tetragonal InMnNaF6 [P42nm, no. 102] / r²SCAN+U / largest spin moment within a sphere 4.27 μB / best other order less best altermagnet -0.5 meV per magnetic atom
Fr2AgScCl6 [Fm-3m] / r²SCAN+rVV10 / nearest neighbours (Sc–Cl) 2.49 Å / nearest neighbours (Ag–Cl) 2.73 Å / nearest neighbours (Fr–Cl) 3.69 Å
rhombohedral Al2GaRbBr8 [R-3, no. 148] / r²SCAN+rVV10 / energy above hull 9 meV/atom / cohesive energy 3.24 eV/atom / density 3.60 g/cm³
monoclinic NpU2K2S6 [C2/m, no. 12] / r²SCAN+rVV10 / states at Fermi level with spin-orbit coupling 0.22 per eV per atom
orthorhombic CuZr2N [Cmcm, no. 63] / DFT (r2SCAN) / nearest neighbours (Zr–N) 2.25 Å / nearest neighbours (Cu–Cu) 2.59 Å
Ba2YInTe5 [Cmc21] / r²SCAN+rVV10 / distance to the next valence band 0.00 eV
hexagonal RhCuO2 [P63/mmc, no. 194] / DFT (r2SCAN) / hole mass (in the ab plane) 1.8 m_e / hole mass (along c) 6.8 m_e
orthorhombic Bi2Mg2Ba [Fddd, no. 70] / r²SCAN+rVV10 / mean Bader basin volume (Ba) 32.8 Å³ / mean Bader basin volume (Mg) 8.4 Å³ / mean Bader basin volume (Bi) 61.8 Å³
CaNi2Si2 [I4/mmm] / DFT (r2SCAN) / bulk modulus 114 GPa
monoclinic Cu2Sb2S5 [C2/m, no. 12] / r²SCAN+rVV10 / band centre from the Fermi level (filled shells, S 3p) -3.15 eV
cubic BiRb3Se3 [P213, no. 198] / r²SCAN+rVV10 / formation energy -1.1 eV/atom
monoclinic GaPtCu2 [P21/m, no. 11] / DFT (r2SCAN) / electrons per atom (filled shells, Cu 3d) 9.8 / band centre from the Fermi level (filled shells, Cu 3d) -3.12 eV / electrons per atom (filled shells, Pt 5d) 9.1 / band centre from the Fermi level (filled shells, Pt 5d) -3.93 eV / electrons per atom (filled shells, Ga 4s) 1.2 / band centre from the Fermi level (filled shells, Ga 4s) -7.48 eV
ferberite (iron(II) tungstate) / GW (G0W0 from r²SCAN) / calculated least direct gap 1.17 eV / calculated band gap with spin-orbit coupling 1.11 eV / quasiparticle weight at valence top 0.58 / quasiparticle weight at conduction bottom 0.72
CsK2AlF6 [P21/c] / DFT (r2SCAN) / electron density of states mass 0.58 m_e / effective density of conduction states at 300 K 1.1e+19 per cm³ / distance to the next conduction band 0.86 eV / hole mass 33 m_e / hole density of states mass 24 m_e / effective density of valence states at 300 K 2.9e+21 per cm³
triclinic C20H12N2O4Pb [P-1, no. 2] / r²SCAN+rVV10 / nearest neighbours (H–C) 1.08 Å / nearest neighbours (C–O) 1.26 Å / nearest neighbours (N–C) 1.32 Å / nearest neighbours (C–C) 1.36 Å / nearest neighbours (Pb–O) 2.42 Å
tetragonal AuCuCs2H6 [I4/mmm, no. 139] / r²SCAN shifted to the HSE06 gap / onset of direct absorption at 1 per μm 3.19 eV / calculated onset above band gap 0.17 eV / onset of direct absorption at 10 per μm 3.21 eV / direct absorption at 589 nm 0.00 per μm / efficiency of an ideal solar cell 0.5 μm thick by direct absorption 2.7 %